Computed values

Mg at the Σ13 (431)[-111] symmetric tilt grain boundary in bcc Mo, substituting for Mo 3.5 Å from the boundary plane, one solute atom per 1.01 nm² by r2SCAN (remark: this method missed its lab check) → segregation energy relative to a substitutional site in bulk Mo (negative = favorable segregation) 0.17 eV
Ag at the coincidence interface of Mo(110) with Ti-terminated TiN(111), substituting on the most compressed Mo site, one solute atom per 0.98 nm², matched at 14:13 surface cells, rotated by 0.8°, TiN strained by 0.2% and -2.7% by r2SCAN (remark: not checked against measurements; an idealized interface, with no sites tried inside the TiN) → segregation energy relative to a substitutional site in bulk Mo (negative = favorable segregation) 0.15 eV